formula & symmetry & system & method & remark & result & measured \\
\hline
AuCuSn2 & #164 & uniaxial strain ε = +1.5% along [0001] & LAK & - & electronic density of states near the Fermi level (within about 0.2 eV) 0.296 states/eV per atom; Fermi velocity averaged over the Fermi surface 11.98 10⁵ m/s & - \\
Sn4SeSTe2 & P4/mmm & - & LDA & - & cell volume per atom 28.2 Å³/atom & - \\
TaNbV2O10 & P4 & +2.4% uniaxial strain along [001] & PBEsol & - & mean transverse strain ε_trans -0.454 % & - \\
3C-SiC & F-43m & +3% uniaxial strain along [110] & PBEsol & - & wavenumber of the lowest-lying optical phonon at the Brillouin zone centre (negative if imaginary) 750.6 1/cm; ⟨ε_∞⟩ 7.147; mean long-wavelength refractive index 2.674 & unstrained SiC (3C, F-43m): electronic permittivity = 6.52 (index squared extrapolated to zero photon energy, refractive index extrapolation), refractive index = 2.6916 (at 498 nm) \\
platinum(IV) selenide (PtSe2) & - & nanosheet, uniaxial strain of -1.2% in the sheet plane, transverse to the shortest primitive vector & HSE06 & doubtful: the k-points may have missed a band edge, or a crossing of bands & calculated energy band gap 1.92 eV & - \\
RbCdSb & P4/nmm & - & vdW-DF-cx & - & G_H 13.35 GPa; isotropic Young's modulus in the Voigt–Reuss–Hill (VRH) scheme 34.03 GPa; c11 51.79 GPa; c12 14.23 GPa; c13 15.50 GPa; c33 35.13 GPa & - \\
cubic strontium titanium trioxide & #221 & biaxial ε_∥ = -1%, (001) plane & PBE & doubtful & hole conductivity effective mass (directional harmonic mean) 1.188 m₀ & - \\
CaAgGaSb2 & #156 & biaxial ε_∥ = +1%, (0001) plane & PBEsol & - & ε_zz (z normal to the (0001) plane) -0.935 % & - \\